HSE06 on r2SCAN geometries gives an In atom (neighbours O at 2.10, 2.11, 2.13, 2.16 and 2.35 Å; nearest metal Ga at 3.27 Å; 2.56 Å from the defect) at an O vacancy (charge +2; the missing O was bonded to 3 In and 1 Ga; nearest metals In at 2.2 Å, Ga at 2.4 Å, In at 2.4 Å, In at 2.6 Å and Ga at 3.4 Å) in amorphous InGaZnO₄ (a-InGaZnO₄) (remark: such values missed their lab check, which had only other elements; a learned potential made the glass) a quadrupole coupling C_Q of ¹¹⁵In of -148 MHz and a field-gradient asymmetry η of 0.23. hybrid DFT (HSE06) gives the point defect Cᵢ in α-quartz silicon dioxide (charge -1, spin 1/2, about C1 symmetry, nucleus: Si with 3 O at 1.62 to 1.63 Å and 1 C at 1.81 Å, 1.81 Å from the atom with the most spin, mean of 2 alike) (remark: the isotropic part lacks core polarization) an isotropic ²⁹Si hyperfine coupling a of 43.8 MHz and an axial ²⁹Si hyperfine coupling b (A∥ = a + 2b) of -3.09 MHz.